{"compound": "non-crystalline InGaZnO4 formed by cooling at 270 kelvin per picosecond", "system": "In atom (bonded to 6 O; 3.86 Å from the defect) at an O vacancy (charge +2; the missing O was bonded to 1 In and 3 Zn; nearest metals Zn at 1.9 Å, Zn at 2.1 Å, In at 2.6 Å, Zn at 2.9 Å and Ga at 3.3 Å)", "method": "r2SCAN meta-GGA", "remark": "not checked against measurements; a learned potential made the glass; includes a lasting rearrangement of the glass; without the cell's charged background, about 0.2 eV higher per unit of positive charge; with the core hole its sign may differ", "In 1s binding energy shift in the initial-state approximation, relative to the In mean in the pristine film [eV]": -0.92, "initial-state chemical shift of the In 1s XPS binding energy from the same atom's defect-free value [eV]": -0.26}